DFT results

r²SCAN, by a search for non-collinear orders run on Y2Ru2O7 in Fd-3m finished: net magnetic moment (non-collinear calculation) = 0.00 μB per formula unit
r²SCAN, by a search for non-collinear orders run on thulium manganese oxide (TmMnO3) in P63cm, hexagonal (remark: 4f moments left out) finished: net magnetic moment (non-collinear calculation) = 0.00 μB per formula unit
r²SCAN, by a search for non-collinear orders run on intermetallic Sc2Mn3Ir in C2/m, monoclinic finished: net magnetic moment (non-collinear calculation) = 2.31 μB per formula unit
r²SCAN, by a search for non-collinear orders run on Mn3WO6 in R-3 finished: net magnetic moment (non-collinear calculation) = 0.00 μB per formula unit
r²SCAN, by a search for non-collinear orders run on CaFeO3 in Pnma finished: net magnetic moment (non-collinear calculation) = 3.89 μB per formula unit
r²SCAN+rVV10, by a search for non-collinear orders run on potassium vanadium oxide (K3V3O8) in P-3m1, trigonal finished: net magnetic moment (non-collinear calculation) = 0.00 μB per formula unit
r²SCAN, by a search for non-collinear orders run on zirconium manganese antimonide (Zr5MnSb2) in I4/mcm, tetragonal finished: net magnetic moment (non-collinear calculation) = 0.00 μB per formula unit
r²SCAN+U, by a search for non-collinear orders run on double perovskite Ba2MnMoO6 in Fm-3m finished: net magnetic moment (non-collinear calculation) = 0.00 μB per formula unit